DFT results

- AlN(0001) with 0.75 F per top-layer Al atom, N atom (bonded to 3 H, and to Al of the surface; donating 3 H bonds to F) of intact adsorbed NH3, areal coverage of 1.00 per square nanometer: r²SCAN+rVV10 (remark: the slab has an unscreened polarization field; a bond of the surface opens) minimum N–H bond length 1.02 Å, maximum N–H bond length 1.03 Å, adsorbate–substrate bond distance d(N–Al) 1.95 Å, shortest H···acceptor distance for H-bonds donated to F 1.94 Å, vertical position with respect to the top non-H surface atom prior to adsorption 0.2 Å